[r2SCAN] AlCdCl₄ in P1̄: crystal density = 2.66 g/cc, energy relative to the most stable decomposition products = -15 meV/atom, cohesive energy = 3.19 eV/atom
[r2SCAN] O₂₂Sn₈Zr₃ in P1̄: crystal density = 6.57 g/cc, energy relative to the most stable decomposition products = 36 meV/atom, cohesive energy = 5.55 eV/atom
[r2SCAN+rVV10] Cl₂Sr₂Te in P3̄m1: crystal density = 3.93 g/cc, energy relative to the most stable decomposition products = 16 meV/atom, cohesive energy = 4.36 eV/atom
[r2SCAN] WC-type zirconium monosulfide: crystal density = 5.72 g/cc, cohesive energy = 6.18 eV/atom, DOS at the Fermi level = 0.07 per eV per atom